compound & space group & functional & remark & result \\
\hline
GdBe13 intermetallic & No. 226 & r2SCAN+rVV10 & the magnetic order is undecided & magnetic moment 0.5 μB per atom \\
CaLaV2O6 & P-1 & r2SCAN+U & - & formation energy -3.1 eV per atom \\